{"compound": "lanthanum chromite", "space_group": "Pnma", "method": "r²SCAN+U", "total magnetic moment per atom [μ_B/atom]": 0.00}
{"compound": "PdAu2", "space_group": "Immm", "method": "r2SCAN", "total magnetic moment per atom [μ_B/atom]": 0.00}
{"compound": "La3SbN", "space_group": "Pm-3m", "method": "r2SCAN", "total magnetic moment per atom [μ_B/atom]": 0.00}
{"compound": "BaSrGe", "space_group": "Pnma", "method": "r2SCAN", "total magnetic moment per atom [μ_B/atom]": 0.00}
{"compound": "BeB2O4", "space_group": "I-4", "method": "r²SCANh", "total magnetic moment per atom [μ_B/atom]": 0.00}
{"compound": "Ba6SrNi2W3O18", "space_group": "P-3m1", "method": "r2SCAN", "total magnetic moment per atom [μ_B/atom]": 0.00}
{"compound": "CsPb2BiSe2S2", "space_group": "R-3m", "method": "r²SCAN+rVV10", "total magnetic moment per atom [μ_B/atom]": 0.00}
{"compound": "Na2NiO3", "space_group": "Fddd", "method": "r²SCAN+U", "total magnetic moment per atom [μ_B/atom]": 0.00}
{"compound": "YAc8Sc7O24", "space_group": "P-1", "method": "r2SCAN", "total magnetic moment per atom [μ_B/atom]": 0.00}
{"compound": "inverse perovskite Sr3GeO", "space_group": "Pnma", "method": "r²SCAN+rVV10", "total magnetic moment per atom [μ_B/atom]": 0.00}
{"compound": "ScTi2GeN2", "space_group": "R-3m", "method": "r2SCAN", "total magnetic moment per atom [μ_B/atom]": 0.00}
{"compound": "CuInW2O8", "space_group": "C2/c", "method": "HSEsol", "total magnetic moment per atom [μ_B/atom]": 0.00}